First-principles data

- ZrN (P6<sub>3</sub>/mmc, #194), -1.5% biaxial strain in the (0001) plane, other dimensions held: CHGNet 0.3.0 (machine-learned potential) (remark: without LO-TO splitting) ω<sub>max</sub>(Γ) 440 cm-1
- Bi<sub>2</sub>Sn<sub>2</sub>Pd<sub>3</sub>Co (Cmc2<sub>1</sub>, #36): DFT (PBE) lattice parameter along the a axis 8.320 angstrom, b 7.281 angstrom, unit-cell parameter c 10.61 angstrom